Simulation summary

DFT-PBEsol predicts that PbZn4Se5 (I4/mmm) (at 4.5 GPa) (remark: doubtful) has a density of states within about 0.2 eV of the Fermi level of 0.170 states/eV per atom.
DFT-PBEsol predicts that Mn3PtAu2Sb3 (P3m1) (constrained to the Mn3PtNi2Sb3 lattice) has a mean distance to the nearest neighbour of 2.555 Å and a mean distance from the Au site to its 8 nearest neighbours of 2.580 Å.
DFT-PBE gives HfZr3O8 (P-4m2) (under uniaxial strain of +1.2% in the [001] direction) a lattice constant a of 3.612 Å, a lattice constant c of 10.68 Å, a density of 6.916 g/cm³, a mean distance to the nearest neighbour of 2.072 Å, a shortest distance from O to its first shell of neighbours of 2.068 Å and a longest distance from O to its first shell of neighbours of 2.074 Å.
DFT-PBE gives Hg2PBr (P3m1) a density of 7.780 g/cm³, a mean distance to the nearest neighbour of 2.736 Å, a lattice constant a of 4.119 Å, a lattice constant c of 7.437 Å and a mean distance from the P site to its 6 nearest neighbours of 2.735 Å.